DFT-r2SCAN gives F segregated at the fcc Ir Σ5 (310)[001] symmetric tilt GB (substituting for Ir, 4.28 solute atoms per nm²) (remark: the solute changed the boundary's structure) a nearest-neighbour F–Ir spacing (minimum) of 2.11 angstrom, a Bader charge of the F solute of -0.63 e and an expansion normal to the boundary relative to the clean boundary of 0.04 angstrom.